Relaxed structures from a DFT study of Mg on S's site in free-standing monolayer 2H-WS2

They can include metastable forms and reference structures, such as a clean host or a free molecule. Learned potentials proposed many of the starting structures, and made any amorphous part.

A slab (MgS71W36), relaxed in HSE06:
108
Lattice="18.9535 0 0 -9.4768 16.4142 0 0 0 19" pbc="T T F"
S 0.007 1.835 7.658
S 3.236 1.805 7.677
S 15.746 1.82 7.7
S 1.6 4.624 7.689
S 4.769 4.581 7.749
S 4.702 15.48 7.742
S 7.893 15.487 7.725
S 6.345 1.826 7.758
S 9.481 1.826 7.778
S 12.621 1.828 7.769
S -1.579 4.533 7.751
S 7.918 4.571 7.782
S 11.065 4.57 7.795
S 14.219 4.567 7.792
S -3.162 7.275 7.805
S -0.007 7.296 7.774
S 3.174 7.313 7.768
S 6.336 7.314 7.787
S 9.491 7.31 7.806
S 12.641 7.301 7.814
S -4.748 10.028 7.818
S -1.592 10.021 7.8
S 1.573 10.028 7.783
S 4.746 10.038 7.788
S 7.91 10.045 7.804
S 11.058 10.043 7.818
S -6.339 12.78 7.807
S -3.171 12.757 7.797
S -0.014 12.755 7.784
S 3.146 12.753 7.774
S 6.323 12.765 7.782
S 9.482 12.781 7.804
S -7.932 15.529 7.761
S -4.735 15.491 7.765
S -1.582 15.493 7.775
S 1.561 15.493 7.769
W 17.347 2.603 9.232
W 1.645 2.75 9.152
W 3.158 0.039 9.287
W 6.316 0.004 9.323
W 18.846 0.093 9.265
W 4.754 2.745 9.291
W 7.904 2.74 9.333
W 11.057 2.735 9.341
W 14.215 2.722 9.324
W 0.027 5.441 9.292
W 15.812 5.435 9.345
W 3.174 5.473 9.298
W 6.332 5.481 9.331
W 1.581 8.198 9.332
W 4.744 8.212 9.342
W -0.005 10.934 9.347
W 3.155 10.939 9.341
W -4.748 13.689 9.348
W -1.587 13.676 9.343
W 1.57 13.673 9.333
W 4.727 13.675 9.324
W 7.891 13.704 9.34
W -0.006 16.412 9.333
W 3.145 16.409 9.318
W 6.294 16.411 9.278
W 9.486 5.478 9.354
W 12.643 5.468 9.361
W -4.731 8.198 9.373
W -1.578 8.19 9.352
W 7.905 8.219 9.359
W 11.062 8.216 9.373
W -3.163 10.94 9.364
W -6.323 10.959 9.375
W 6.319 10.953 9.351
W 9.477 10.962 9.369
W -7.917 13.722 9.352
S 3.123 1.849 10.829
S -1.513 4.426 10.849
S 1.582 4.494 10.833
S -7.961 15.638 10.849
S 6.307 1.831 10.876
S 9.474 1.82 10.894
S 12.64 1.81 10.886
S 15.815 1.772 10.863
S 14.231 4.534 10.902
S 4.742 4.557 10.864
S 7.898 4.559 10.898
S 11.06 4.551 10.911
S -3.139 7.258 10.915
S 0.011 7.252 10.878
S 3.16 7.277 10.884
S 6.319 7.296 10.903
S 9.478 7.298 10.92
S 12.642 7.288 10.928
S -4.738 10.033 10.927
S -1.576 10.017 10.912
S 1.578 10.017 10.898
S 4.735 10.034 10.902
S 7.893 10.045 10.919
S 11.054 10.046 10.931
S -6.334 12.808 10.917
S -3.166 12.776 10.909
S -0.004 12.764 10.899
S 3.153 12.767 10.891
S 6.31 12.789 10.896
S 9.467 12.807 10.913
S -4.761 15.534 10.874
S -1.59 15.508 10.892
S 1.575 15.5 10.886
S 4.732 15.504 10.864
S 7.865 15.578 10.872
Mg 0.204 2.11 11.342

A slab (MgS71W36), relaxed in HSE06:
108
Lattice="18.9535 0 0 -9.4768 16.4142 0 0 0 19" pbc="T T F"
S 0.004 1.822 7.668
S 3.182 1.821 7.71
S 15.753 1.808 7.682
S -1.585 4.601 7.684
S 1.595 4.58 7.709
S -7.882 15.485 7.709
S 7.885 15.478 7.706
S 6.323 1.828 7.765
S 9.476 1.826 7.776
S 12.627 1.826 7.761
S 4.746 4.564 7.766
S 7.9 4.561 7.78
S 11.053 4.561 7.777
S 14.208 4.564 7.757
S -3.165 7.301 7.761
S 0.005 7.309 7.752
S 3.168 7.297 7.768
S 6.321 7.296 7.781
S 9.477 7.295 7.784
S 12.633 7.297 7.777
S -4.741 10.03 7.776
S -1.58 10.034 7.768
S 1.584 10.034 7.77
S 4.742 10.028 7.78
S 7.898 10.028 7.781
S 11.056 10.029 7.78
S -6.319 12.761 7.765
S -3.157 12.763 7.768
S 0.001 12.766 7.771
S 3.158 12.761 7.77
S 6.321 12.758 7.768
S 9.477 12.759 7.766
S -4.728 15.497 7.751
S -1.576 15.502 7.768
S 1.576 15.5 7.768
S 4.727 15.491 7.751
W 18.946 0.006 9.219
W 1.572 2.736 9.223
W 17.357 2.741 9.173
W 3.15 0.008 9.282
W 6.316 0.001 9.319
W 9.477 -0.001 9.33
W 12.638 0.001 9.317
W 15.811 0.001 9.274
W 4.729 2.734 9.311
W 7.895 2.735 9.334
W 11.06 2.735 9.332
W 14.225 2.731 9.302
W -3.15 5.464 9.302
W 0.009 5.456 9.276
W 3.154 5.463 9.313
W 6.318 5.47 9.335
W 9.478 5.47 9.34
W 12.638 5.47 9.329
W -4.736 8.204 9.332
W -1.579 8.204 9.318
W 1.582 8.205 9.321
W 4.738 8.204 9.337
W 7.898 8.207 9.342
W 11.058 8.207 9.34
W -6.318 10.946 9.334
W -3.158 10.942 9.33
W 0.001 10.941 9.328
W 3.16 10.942 9.333
W 6.32 10.945 9.337
W 9.478 10.944 9.335
W -7.901 13.689 9.31
W -4.74 13.68 9.319
W -1.58 13.679 9.327
W 1.581 13.678 9.328
W 4.741 13.677 9.321
W 7.901 13.688 9.313
S 3.098 1.819 10.842
S 15.866 1.818 10.826
S -1.539 4.496 10.825
S 1.544 4.51 10.848
S -7.925 15.561 10.84
S 7.92 15.56 10.847
S 6.301 1.821 10.88
S 9.478 1.821 10.889
S 12.656 1.823 10.876
S 4.727 4.55 10.878
S 14.232 4.549 10.867
S 7.895 4.556 10.895
S 11.064 4.556 10.893
S -3.147 7.277 10.876
S 0 7.269 10.858
S 3.15 7.28 10.883
S 6.315 7.292 10.897
S 9.479 7.294 10.899
S 12.643 7.291 10.892
S -4.736 10.031 10.889
S -1.578 10.023 10.883
S 1.578 10.024 10.886
S 4.738 10.031 10.893
S 7.899 10.036 10.897
S 11.058 10.036 10.895
S -6.325 12.783 10.88
S -3.163 12.77 10.884
S 0 12.766 10.885
S 3.163 12.771 10.886
S 6.326 12.782 10.883
S 9.479 12.783 10.878
S -4.757 15.513 10.861
S -1.585 15.504 10.884
S 1.587 15.504 10.883
S 4.76 15.515 10.857
Mg -0.062 1.864 11.332

A slab (MgS71W36, charge -1, net moment 3 μB), relaxed in r2SCAN+rVV10:
108
Lattice="19.0199 0 0 -9.5099 16.4717 0 0 0 19" pbc="T T F"
S 0.001 1.83 7.523
S 3.193 1.824 7.568
S 6.346 1.832 7.635
S 9.51 1.831 7.648
S 12.675 1.832 7.635
S 15.829 1.824 7.569
S -1.591 4.598 7.569
S 1.591 4.599 7.568
S 4.76 4.578 7.63
S 7.927 4.576 7.65
S 11.094 4.576 7.649
S 14.261 4.578 7.63
S -3.174 7.325 7.635
S 0 7.332 7.622
S 3.174 7.324 7.634
S 6.341 7.322 7.649
S 12.679 7.322 7.65
S -4.756 10.066 7.648
S -1.586 10.07 7.642
S 1.586 10.07 7.642
S 4.756 10.065 7.648
S 7.925 10.065 7.649
S 11.096 10.065 7.65
S -6.338 12.806 7.635
S -3.167 12.809 7.642
S 0 12.811 7.645
S 3.167 12.809 7.642
S 6.339 12.806 7.634
S 9.511 12.807 7.63
S -7.908 15.54 7.569
S 7.908 15.54 7.568
S -4.745 15.551 7.623
S -1.581 15.555 7.642
S 1.581 15.555 7.642
S 4.745 15.551 7.622
S 9.51 7.321 7.654
W -0.001 0.018 9.079
W -1.567 2.736 9.081
W 1.57 2.736 9.079
W 3.153 0.011 9.152
W 6.337 0.001 9.195
W 9.51 -0.001 9.208
W 12.683 0.001 9.194
W 15.868 0.01 9.152
W 4.739 2.74 9.177
W 7.922 2.743 9.208
W 11.099 2.743 9.208
W 14.281 2.74 9.177
W -3.157 5.48 9.177
W 0 5.47 9.152
W 3.158 5.479 9.177
W 6.336 5.488 9.206
W 9.51 5.489 9.214
W 12.685 5.488 9.206
W -4.751 8.234 9.208
W -1.584 8.233 9.195
W 1.584 8.232 9.194
W 4.752 8.233 9.208
W 7.924 8.237 9.214
W 11.096 8.237 9.215
W -6.34 10.985 9.209
W -3.169 10.982 9.208
W 0 10.98 9.206
W 3.169 10.981 9.208
W 6.34 10.985 9.208
W 9.51 10.986 9.206
W -7.928 13.743 9.177
W -4.757 13.729 9.195
W -1.586 13.727 9.206
W 1.586 13.727 9.206
W 4.757 13.729 9.194
W 7.929 13.742 9.177
S 3.088 1.83 10.713
S 15.932 1.83 10.713
S -1.544 4.505 10.713
S 1.544 4.505 10.712
S 4.733 4.563 10.749
S 14.287 4.563 10.749
S 0 7.29 10.739
S 9.51 12.836 10.749
S -7.966 15.629 10.713
S -4.782 15.572 10.739
S 4.782 15.572 10.738
S 7.965 15.627 10.713
S 6.315 1.83 10.756
S 9.511 1.829 10.771
S 12.705 1.829 10.756
S 7.918 4.572 10.772
S 11.102 4.572 10.772
S -3.157 7.3 10.757
S 3.157 7.299 10.756
S 6.334 7.316 10.772
S 9.51 7.321 10.777
S 12.687 7.316 10.772
S -4.753 10.067 10.771
S -1.583 10.058 10.766
S 1.584 10.058 10.766
S 4.754 10.067 10.77
S 7.926 10.074 10.772
S 11.095 10.074 10.772
S -6.352 12.833 10.757
S -3.176 12.816 10.766
S 0 12.811 10.769
S 3.176 12.817 10.766
S 6.352 12.833 10.756
S -1.593 15.559 10.766
S 1.593 15.559 10.766
Mg 0.016 1.824 11.477

A slab (MgS71W36, charge -1, net moment 1 μB), relaxed in r2SCAN+rVV10:
108
Lattice="19.0199 0 0 -9.5099 16.4717 0 0 0 19" pbc="T T F"
S 0.004 1.834 7.725
S 3.228 1.814 7.723
S 15.809 1.811 7.736
S 1.6 4.637 7.721
S 7.886 15.529 7.734
S 6.36 1.831 7.792
S 9.514 1.831 7.811
S 12.671 1.83 7.8
S -1.581 4.585 7.756
S 4.777 4.588 7.784
S 7.939 4.58 7.811
S 11.102 4.578 7.819
S 14.268 4.577 7.808
S -3.171 7.316 7.813
S -0.002 7.335 7.789
S 3.181 7.339 7.792
S 6.351 7.331 7.811
S 9.519 7.326 7.824
S 12.685 7.322 7.826
S -4.757 10.064 7.826
S -1.591 10.068 7.814
S 1.582 10.071 7.805
S 4.758 10.069 7.811
S 7.931 10.07 7.818
S 11.099 10.069 7.826
S -6.345 12.812 7.812
S -3.172 12.806 7.814
S -0.007 12.808 7.81
S 3.159 12.803 7.802
S 6.335 12.802 7.799
S 9.513 12.812 7.806
S -4.745 15.549 7.79
S 4.725 15.54 7.778
S -7.915 15.554 7.754
S -1.583 15.552 7.805
S 1.572 15.551 7.802
W 1.634 2.779 9.217
W 3.168 0.023 9.319
W 18.964 0.003 9.263
W 4.762 2.746 9.331
W 17.414 2.695 9.267
W 0.021 5.48 9.318
W 3.174 5.497 9.331
W 7.916 13.738 9.349
W 6.326 16.462 9.316
W 6.341 0.002 9.358
W 7.929 2.746 9.37
W 11.099 2.743 9.375
W 14.272 2.732 9.351
W -3.151 5.473 9.358
W 6.348 5.495 9.364
W 9.517 5.492 9.382
W 12.689 5.486 9.38
W -4.747 8.231 9.387
W -1.582 8.232 9.368
W 1.587 8.237 9.358
W 4.757 8.239 9.37
W 7.93 8.241 9.382
W 11.101 8.239 9.389
W -6.34 10.99 9.386
W -3.17 10.982 9.382
W -0.002 10.979 9.373
W 3.166 10.98 9.37
W 6.339 10.985 9.374
W 9.511 10.99 9.38
W -4.758 13.731 9.368
W -1.588 13.726 9.373
W 1.579 13.723 9.368
W 4.746 13.722 9.356
W -7.931 13.75 9.356
W -0.003 16.469 9.37
W 3.162 16.466 9.357
S 3.116 1.848 10.873
S 6.325 1.833 10.918
S 9.51 1.827 10.934
S 12.695 1.821 10.924
S 15.898 1.8 10.894
S -1.531 4.492 10.884
S 1.573 4.524 10.874
S 4.748 4.572 10.902
S 7.924 4.575 10.935
S 11.104 4.57 10.942
S 14.288 4.557 10.924
S -3.151 7.296 10.934
S 0.008 7.294 10.906
S 3.165 7.308 10.918
S 6.339 7.32 10.934
S 9.513 7.322 10.946
S 12.689 7.315 10.948
S -4.753 10.068 10.947
S -1.582 10.059 10.938
S 1.584 10.058 10.931
S 4.753 10.068 10.934
S 7.924 10.076 10.941
S 11.095 10.077 10.947
S -6.352 12.84 10.934
S -3.175 12.818 10.938
S -0.002 12.81 10.934
S 3.168 12.812 10.929
S 6.339 12.828 10.924
S 9.505 12.84 10.922
S -7.973 15.644 10.883
S -4.776 15.578 10.906
S -1.593 15.56 10.931
S 1.584 15.555 10.929
S 4.758 15.558 10.904
S 7.922 15.61 10.893
Mg 0.112 1.886 11.279

A slab (MgS71W36, charge -1, net moment 1 μB), relaxed in HSE06:
108
Lattice="18.9535 0 0 -9.4768 16.4142 0 0 0 19" pbc="T T F"
S 0.005 1.826 7.733
S 3.218 1.807 7.727
S 15.752 1.804 7.737
S 1.594 4.619 7.727
S 7.858 15.474 7.737
S 6.338 1.824 7.79
S 9.481 1.823 7.806
S 12.626 1.823 7.797
S -1.576 4.569 7.758
S 4.759 4.571 7.783
S 7.911 4.563 7.806
S 11.063 4.562 7.813
S 14.218 4.56 7.805
S -3.16 7.29 7.81
S -0.002 7.304 7.792
S 3.169 7.313 7.79
S 6.328 7.305 7.806
S 9.486 7.3 7.817
S 12.64 7.297 7.82
S -4.741 10.029 7.822
S -1.586 10.03 7.811
S 1.575 10.034 7.803
S 4.74 10.034 7.806
S 7.902 10.035 7.812
S 11.06 10.034 7.82
S -6.323 12.768 7.81
S -3.162 12.761 7.811
S -0.008 12.762 7.807
S 3.147 12.758 7.799
S 6.311 12.758 7.797
S 9.479 12.768 7.805
S -7.888 15.5 7.758
S -4.731 15.496 7.792
S -1.579 15.497 7.803
S 1.566 15.496 7.799
S 4.708 15.485 7.777
W 1.635 2.767 9.222
W 3.157 0.024 9.318
W 18.897 -0.001 9.264
W 4.749 2.737 9.328
W 14.219 2.723 9.344
W 17.347 2.687 9.264
W 0.019 5.458 9.319
W 3.166 5.479 9.327
W 4.728 13.673 9.35
W 7.887 13.687 9.344
W 3.149 16.408 9.35
W 6.301 16.404 9.312
W 6.319 0.002 9.352
W 7.902 2.736 9.361
W 11.059 2.733 9.365
W -3.143 5.455 9.352
W 6.327 5.476 9.355
W 9.484 5.473 9.37
W 12.643 5.468 9.37
W -4.732 8.202 9.377
W -1.578 8.202 9.362
W 1.581 8.207 9.353
W 4.741 8.211 9.361
W 7.902 8.212 9.37
W 11.062 8.21 9.377
W -3.16 10.942 9.374
W -0.003 10.94 9.366
W 3.154 10.941 9.362
W 6.317 10.946 9.365
W -6.319 10.951 9.377
W 9.477 10.951 9.37
W -7.904 13.7 9.351
W -4.742 13.682 9.362
W -1.584 13.677 9.366
W 1.573 13.675 9.361
W -0.004 16.411 9.362
S 3.118 1.842 10.869
S 6.308 1.827 10.907
S 9.477 1.821 10.921
S 12.647 1.815 10.912
S 15.834 1.793 10.885
S -1.533 4.48 10.877
S 1.576 4.515 10.869
S 14.234 4.542 10.911
S 4.736 4.558 10.892
S 7.898 4.559 10.92
S 11.063 4.554 10.926
S -3.143 7.272 10.922
S 0.007 7.269 10.897
S 3.157 7.284 10.907
S 6.318 7.295 10.92
S 9.479 7.296 10.93
S 12.643 7.29 10.932
S -4.738 10.031 10.933
S -1.578 10.023 10.926
S 1.578 10.023 10.919
S 4.736 10.032 10.921
S 7.896 10.039 10.926
S 11.055 10.04 10.932
S -6.33 12.791 10.922
S -3.165 12.772 10.926
S -0.003 12.765 10.922
S 3.155 12.766 10.917
S 6.315 12.78 10.912
S 9.471 12.791 10.911
S -4.758 15.522 10.897
S -1.587 15.505 10.919
S 1.577 15.5 10.917
S 4.738 15.502 10.893
S 7.89 15.549 10.885
S -7.943 15.581 10.876
Mg 0.107 1.881 11.273

A slab (MgS71W36, charge -1, net moment 3 μB), relaxed in HSE06:
108
Lattice="18.9535 0 0 -9.4768 16.4142 0 0 0 19" pbc="T T F"
S 0.001 1.824 7.517
S 3.183 1.817 7.561
S 6.324 1.825 7.624
S 9.477 1.825 7.637
S 12.63 1.825 7.623
S 15.771 1.817 7.56
S -1.586 4.583 7.56
S 1.586 4.583 7.56
S 4.743 4.562 7.62
S 7.899 4.56 7.638
S 11.055 4.56 7.638
S 14.211 4.562 7.619
S -3.163 7.299 7.623
S 0 7.306 7.612
S 3.163 7.299 7.623
S 6.319 7.296 7.638
S 9.477 7.295 7.643
S 12.635 7.296 7.638
S -4.739 10.03 7.637
S -1.58 10.035 7.63
S 1.58 10.035 7.63
S 4.739 10.03 7.636
S 7.897 10.029 7.638
S 11.057 10.029 7.638
S -6.316 12.761 7.624
S -3.156 12.764 7.63
S 0 12.767 7.633
S 3.156 12.764 7.63
S 6.316 12.761 7.623
S 9.477 12.761 7.62
S -7.88 15.485 7.561
S -4.729 15.497 7.613
S -1.576 15.501 7.631
S 1.576 15.501 7.63
S 4.729 15.497 7.612
S 7.88 15.485 7.56
W 0 0.014 9.067
W 3.143 0.009 9.14
W 15.811 0.009 9.139
W -1.567 2.729 9.067
W 1.568 2.729 9.067
W 0 5.453 9.139
W 6.315 0.001 9.179
W 9.477 -0.001 9.191
W 12.639 0.001 9.179
W 4.725 2.731 9.163
W 7.894 2.734 9.192
W 11.06 2.734 9.192
W 14.229 2.731 9.162
W -3.148 5.462 9.162
W 3.148 5.462 9.162
W 6.314 5.469 9.19
W 9.477 5.47 9.198
W 12.64 5.469 9.19
W -4.735 8.205 9.192
W -1.579 8.204 9.179
W 1.579 8.204 9.179
W 4.735 8.205 9.192
W 7.896 8.208 9.198
W 11.058 8.208 9.198
W -6.318 10.946 9.192
W -3.158 10.943 9.191
W 0 10.942 9.19
W 3.158 10.943 9.191
W 6.318 10.946 9.192
W 9.477 10.947 9.19
W -7.9 13.692 9.163
W -4.74 13.68 9.179
W -1.58 13.679 9.19
W 1.58 13.679 9.19
W 4.741 13.68 9.179
W 7.9 13.692 9.163
S 3.084 1.824 10.695
S 6.295 1.823 10.737
S 9.477 1.822 10.75
S 12.659 1.823 10.736
S 15.87 1.824 10.694
S -1.542 4.494 10.694
S 1.543 4.495 10.694
S 4.718 4.548 10.729
S 14.236 4.548 10.729
S -3.147 7.275 10.736
S 0 7.266 10.719
S 3.147 7.276 10.736
S -4.737 10.031 10.75
S -1.578 10.023 10.745
S 1.578 10.023 10.745
S 4.737 10.032 10.749
S -6.329 12.787 10.737
S -3.165 12.771 10.745
S 0 12.766 10.748
S 3.165 12.772 10.745
S 6.329 12.787 10.736
S 9.477 12.79 10.729
S -4.763 15.517 10.72
S -1.586 15.505 10.745
S 1.587 15.505 10.745
S 4.764 15.517 10.719
S -7.935 15.567 10.694
S 7.935 15.566 10.694
S 7.891 4.556 10.751
S 11.063 4.556 10.751
S 6.312 7.291 10.751
S 9.477 7.295 10.756
S 12.642 7.291 10.751
S 7.898 10.038 10.751
S 11.056 10.038 10.751
Mg 0.004 1.824 11.483

A slab (MgS71W36, charge -1, net moment 1 μB), relaxed in HSE06:
108
Lattice="18.9535 0 0 -9.4768 16.4142 0 0 0 19" pbc="T T F"
S -0.001 1.823 7.52
S 3.183 1.818 7.568
S 6.323 1.825 7.634
S 9.477 1.824 7.647
S 12.631 1.825 7.634
S 15.772 1.818 7.571
S -1.586 4.581 7.57
S 1.586 4.583 7.569
S 4.743 4.562 7.63
S 7.899 4.56 7.648
S 11.055 4.56 7.649
S 14.211 4.562 7.63
S -3.163 7.299 7.634
S 0 7.306 7.622
S 3.163 7.299 7.634
S 6.319 7.296 7.648
S 12.635 7.296 7.648
S -4.739 10.03 7.647
S -1.58 10.034 7.641
S 1.58 10.034 7.641
S 4.739 10.03 7.647
S 7.897 10.029 7.648
S 11.057 10.029 7.648
S -6.317 12.761 7.634
S -3.156 12.764 7.641
S 0 12.766 7.644
S 3.156 12.764 7.641
S 6.316 12.761 7.634
S 9.477 12.761 7.63
S -7.881 15.485 7.57
S -4.729 15.497 7.622
S -1.576 15.501 7.641
S 1.576 15.501 7.641
S 4.73 15.497 7.623
S 7.881 15.485 7.571
S 9.477 7.295 7.653
W 0 0.018 9.075
W 3.142 0.01 9.147
W 15.812 0.01 9.149
W -1.563 2.727 9.076
W 1.564 2.726 9.072
W 0 5.452 9.147
W 6.315 0.001 9.189
W 9.477 -0.001 9.202
W 12.639 0.001 9.19
W 4.724 2.731 9.173
W 7.894 2.734 9.202
W 11.06 2.734 9.203
W 14.229 2.731 9.173
W -3.148 5.461 9.173
W 3.148 5.461 9.173
W 6.314 5.469 9.2
W 9.477 5.47 9.209
W 12.64 5.469 9.2
W -4.735 8.205 9.202
W -1.579 8.204 9.189
W 1.579 8.204 9.189
W 4.735 8.205 9.202
W 7.896 8.208 9.209
W 11.057 8.208 9.209
W -6.318 10.947 9.202
W -3.158 10.943 9.202
W 0 10.942 9.2
W 3.158 10.943 9.202
W 6.318 10.946 9.202
W 9.477 10.947 9.2
W -7.901 13.693 9.173
W -4.741 13.68 9.189
W -1.58 13.679 9.2
W 1.58 13.679 9.2
W 4.741 13.681 9.19
W 7.901 13.693 9.173
S 3.08 1.824 10.702
S 6.294 1.823 10.747
S 12.659 1.823 10.747
S 15.872 1.825 10.704
S -1.541 4.493 10.704
S 1.541 4.491 10.702
S 4.718 4.547 10.739
S 14.236 4.548 10.74
S -3.147 7.275 10.747
S 0 7.264 10.729
S 3.147 7.275 10.747
S -6.329 12.787 10.747
S 6.329 12.787 10.747
S 9.477 12.79 10.74
S -4.765 15.518 10.728
S 4.765 15.517 10.729
S -7.936 15.569 10.703
S 7.937 15.568 10.704
S 9.477 1.822 10.76
S 7.89 4.556 10.762
S 11.063 4.556 10.762
S 6.311 7.291 10.762
S 9.477 7.295 10.767
S 12.642 7.291 10.762
S -4.737 10.031 10.76
S -1.578 10.023 10.755
S 1.578 10.023 10.755
S 4.737 10.031 10.76
S 7.898 10.038 10.762
S 11.056 10.038 10.762
S -3.165 12.772 10.755
S 0 12.766 10.758
S 3.165 12.772 10.755
S -1.587 15.505 10.755
S 1.587 15.505 10.755
Mg 0.009 1.827 11.48

A slab (MgS71W36, charge -2, net moment 2 μB), relaxed in r2SCAN+rVV10:
108
Lattice="19.0199 0 0 -9.5099 16.4717 0 0 0 19" pbc="T T F"
S 0.004 1.837 7.585
S 3.225 1.817 7.598
S 15.804 1.813 7.608
S -1.584 4.58 7.626
S 1.596 4.607 7.607
S 7.901 15.548 7.623
S -7.918 15.563 7.633
S 6.359 1.829 7.67
S 9.512 1.828 7.687
S 12.667 1.828 7.675
S 4.771 4.584 7.663
S 7.935 4.579 7.689
S 11.097 4.577 7.693
S 14.263 4.577 7.677
S -3.171 7.317 7.684
S -0.001 7.319 7.67
S 3.177 7.329 7.673
S 6.347 7.33 7.691
S 9.515 7.328 7.701
S 12.681 7.325 7.699
S -4.757 10.066 7.699
S -1.588 10.063 7.69
S 1.583 10.065 7.685
S 4.757 10.069 7.692
S 7.929 10.075 7.699
S 11.096 10.074 7.702
S -6.344 12.816 7.688
S -3.169 12.804 7.689
S -0.004 12.804 7.688
S 3.161 12.802 7.683
S 6.339 12.811 7.683
S 9.511 12.822 7.687
S -4.742 15.548 7.664
S -1.581 15.548 7.681
S 1.574 15.548 7.68
S 4.729 15.541 7.657
W 1.625 2.734 9.105
W 17.412 2.684 9.133
W 3.172 0.028 9.196
W 15.836 0.006 9.195
W 18.985 0.046 9.157
W 4.757 2.74 9.208
W 7.928 2.743 9.247
W 11.096 2.741 9.249
W 14.27 2.731 9.22
W -3.152 5.471 9.222
W 0.013 5.457 9.198
W 3.165 5.483 9.209
W 6.344 5.492 9.242
W -1.582 8.227 9.242
W 1.584 8.229 9.237
W 4.754 8.236 9.249
W -4.754 13.731 9.242
W -1.586 13.723 9.249
W 1.58 13.721 9.247
W 4.747 13.725 9.237
W -7.929 13.76 9.232
W 7.921 13.753 9.23
W -3.167 16.469 9.233
W -0.002 16.467 9.247
W 3.162 16.465 9.233
W 9.514 5.492 9.257
W 12.686 5.487 9.251
W -4.748 8.232 9.257
W 7.927 8.243 9.26
W 11.099 8.241 9.263
W -6.339 10.991 9.26
W -3.168 10.979 9.256
W -0.001 10.975 9.251
W 3.166 10.978 9.251
W 6.338 10.989 9.255
W 9.51 10.997 9.257
S 1.566 4.49 10.75
S 3.112 1.84 10.759
S 6.324 1.829 10.794
S 9.51 1.825 10.81
S 12.695 1.822 10.798
S 15.904 1.81 10.772
S -1.543 4.473 10.754
S 4.742 4.565 10.779
S 7.921 4.573 10.811
S 11.103 4.57 10.815
S 14.288 4.557 10.791
S -3.152 7.291 10.804
S 0.004 7.277 10.782
S 3.16 7.297 10.796
S 6.336 7.318 10.812
S 9.512 7.323 10.822
S 12.688 7.315 10.819
S -4.752 10.067 10.82
S -1.582 10.052 10.813
S 1.582 10.052 10.809
S 4.752 10.066 10.814
S 7.925 10.08 10.819
S 11.095 10.08 10.821
S -6.35 12.842 10.807
S -3.174 12.815 10.812
S -0.002 12.807 10.813
S 3.169 12.811 10.808
S 6.343 12.835 10.803
S 9.508 12.851 10.8
S -4.775 15.576 10.782
S -1.592 15.557 10.807
S 1.585 15.554 10.806
S 4.762 15.564 10.783
S 7.937 15.636 10.773
S -7.967 15.654 10.763
Mg 0.058 1.915 11.414

A slab (MgS71W36, charge -2), relaxed in r2SCAN+rVV10:
108
Lattice="19.0199 0 0 -9.5099 16.4717 0 0 0 19" pbc="T T F"
S 0 1.828 7.783
S 3.213 1.805 7.764
S 6.352 1.827 7.824
S 9.51 1.827 7.838
S 12.669 1.827 7.824
S 15.808 1.805 7.765
S -1.587 4.623 7.765
S 1.586 4.621 7.766
S 4.761 4.577 7.822
S 7.928 4.573 7.841
S 11.093 4.573 7.841
S 14.26 4.577 7.822
S -3.174 7.33 7.825
S 0 7.342 7.81
S 3.174 7.329 7.825
S 6.341 7.321 7.841
S 9.51 7.319 7.847
S 12.679 7.321 7.841
S -4.754 10.064 7.839
S -1.585 10.073 7.831
S 1.586 10.073 7.831
S 4.754 10.064 7.839
S 7.924 10.062 7.841
S 11.097 10.062 7.841
S -6.333 12.8 7.824
S -3.162 12.804 7.83
S 0 12.809 7.833
S 3.163 12.804 7.83
S 6.333 12.799 7.824
S 9.51 12.802 7.822
S -7.884 15.529 7.765
S -4.734 15.542 7.809
S 4.735 15.542 7.809
S 7.884 15.528 7.765
S -1.577 15.55 7.83
S 1.577 15.55 7.83
W 1.623 2.763 9.281
W 17.399 2.766 9.281
W -0.001 5.495 9.345
W 9.509 16.426 9.281
W -6.334 16.467 9.344
W 6.335 16.466 9.344
W 4.752 2.732 9.367
W 7.924 2.739 9.399
W 11.096 2.739 9.399
W 14.269 2.732 9.367
W -3.159 5.491 9.368
W 3.159 5.491 9.368
W 6.337 5.486 9.395
W 9.51 5.487 9.406
W 12.684 5.486 9.395
W -4.751 8.235 9.4
W -1.583 8.241 9.385
W 1.584 8.241 9.385
W 4.751 8.235 9.4
W 7.924 8.235 9.406
W 11.097 8.235 9.406
W -6.337 10.982 9.4
W -3.167 10.981 9.398
W 0 10.982 9.396
W 3.167 10.981 9.398
W 6.337 10.981 9.4
W 9.51 10.983 9.396
W -7.917 13.733 9.368
W -4.748 13.722 9.384
W -1.583 13.723 9.395
W 1.583 13.723 9.395
W 4.748 13.722 9.384
W 7.917 13.732 9.368
W -3.164 16.464 9.384
W 0 16.466 9.397
W 3.164 16.464 9.384
S 3.112 1.824 10.912
S 6.324 1.822 10.948
S 12.697 1.822 10.948
S 15.91 1.824 10.911
S -1.552 4.524 10.912
S 1.552 4.523 10.911
S 4.736 4.562 10.934
S 14.285 4.562 10.934
S -3.156 7.307 10.949
S 0 7.304 10.93
S 3.157 7.307 10.949
S -6.343 12.827 10.949
S 6.343 12.827 10.949
S 9.51 12.832 10.934
S -7.951 15.608 10.911
S -4.767 15.562 10.93
S 4.767 15.562 10.929
S 7.951 15.607 10.912
S 9.51 1.824 10.961
S 7.918 4.569 10.962
S 11.102 4.569 10.962
S 6.333 7.314 10.962
S 9.51 7.318 10.967
S 12.687 7.314 10.962
S -4.751 10.066 10.962
S -1.583 10.062 10.958
S 1.583 10.062 10.958
S 4.752 10.066 10.962
S 7.925 10.072 10.962
S 11.095 10.072 10.962
S -3.171 12.813 10.957
S 0 12.809 10.959
S 3.171 12.813 10.957
S -1.588 15.554 10.957
S 1.588 15.554 10.957
Mg 0 1.828 11.236
